We ran PET-MAD-S 1.6+D3(BJ) (machine-learned potential) on tetragonal AuCl in P4_2/ncm, #138 and found that its polycrystalline shear modulus in the Voigt-Reuss-Hill approximation is 4.16 GPa, its E_Hill is 11.44 GPa, its elastic stiffness constant C11 is 21.56 GPa, its elastic stiffness constant C12 is 17.28 GPa, its elastic stiffness constant C13 is 12.07 GPa and its elastic stiffness constant C33 is 16.16 GPa.

When trigonal ScGe2SbTe5 in P3m1, #156 (+2.25% shear strain between [11-20] and [0001]) is calculated with rev-vdW-DF2, the mean nearest-neighbor separation is 2.922 Å, the shortest Ge–neighbor distance in the first coordination shell is 2.899 Å and the distance from Ge to its farthest first-shell neighbor is 3.118 Å.

When rhombohedral RbAsF6 in R-3, #148 is calculated with r2SCAN, the low-frequency dielectric constant is 4.6.

We ran PBE on tetragonal BaCo2Bi2O in P4/mmm, #123 and found that its unit cell dimension a is 3.835 Å, its cell parameter along the c axis is 9.234 Å, its volumetric mass density is 8.428 g/cc, its mean nearest-neighbor separation is 2.525 Å, its shortest Co–neighbor distance in the first coordination shell is 1.917 Å and its distance from Co to its farthest first-shell neighbor is 1.917 Å.